[r2SCAN] Tl2TiO3 (Pnma): magnetic moment = 0.00 μ_B/atom
[r2SCAN+rVV10] tetragonal Zr3In2Al (P4/mmm): magnetic moment = 0.00 μ_B/atom
[r2SCAN] perovskite-type SmRh3B (remark: 4f moments left out; the magnetic order is undecided): magnetic moment = 0.12 μ_B/atom
[r2SCAN] triclinic Fe4Ni3 (P-1): magnetic moment = 1.91 μ_B/atom
[r2SCAN] orthorhombic Ti4V2Ge5 (Ibam): magnetic moment = 0.00 μ_B/atom
[r2SCAN] orthorhombic DyRhO3 (remark: 4f moments left out): magnetic moment = 0.00 μ_B/atom
[r2SCAN+rVV10] chalcopyrite BeSiP2: magnetic moment = 0.00 μ_B/atom
[r2SCAN] cubic MgZr3 (Pm-3m): magnetic moment = 0.00 μ_B/atom